Computed values

r2SCAN+rVV10 gives ScOCl [R-3m, No. 166] a net magnetic moment of 0.00 μB/atom.
DFT (r2SCAN) predicts that SrPd2 [P63/mmc] has a net magnetic moment of 0.00 μB/atom.
DFT (r2SCAN) predicts that La3TlN [Pm-3m] has a net magnetic moment of 0.00 μB/atom.
DFT (r2SCAN) gives WRe2B [Cmcm, No. 63] a net magnetic moment of 0.00 μB/atom.
optB86b-vdW gives (NO2)BF4 [Cm] a net magnetic moment of 0.00 μB/atom.
DFT (r2SCAN) gives Mg3CuZn5 [P-3m1, No. 164] a net magnetic moment of 0.00 μB/atom.
DFT (r2SCAN) predicts that IrZn2 [P4/mmm, No. 123] has a net magnetic moment of 0.00 μB/atom.
DFT (r2SCAN) gives AcThP2 [R-3m] a net magnetic moment of 0.00 μB/atom.
r2SCAN+rVV10 predicts that BaPbF6 [Cmme, No. 67] has a net magnetic moment of 0.00 μB/atom.
DFT (r2SCAN) predicts that CeRuAsN [P4/nmm, No. 129] has a net magnetic moment of 0.00 μB/atom.
DFT (PBEsol) predicts that La6IrIn2 [P-62m, No. 189] has a net magnetic moment of 0.00 μB/atom.
DFT (r2SCAN) predicts that CaHgIn2 [Cmcm, No. 63] has a net magnetic moment of 0.00 μB/atom.
DFT (r2SCAN) predicts that ZnI2·H2O [P21, No. 4] has a net magnetic moment of 0.00 μB/atom.
DFT (r2SCAN) gives L12 LaPd3 [Pm-3m] a net magnetic moment of 0.00 μB/atom.
vdW-DF3-opt2 predicts that PbGe2S3 [Ama2] has a net magnetic moment of 0.00 μB/atom.
rev-vdW-DF2 gives Rb3Cl2 [R-3m, No. 166] a net magnetic moment of 0.00 μB/atom.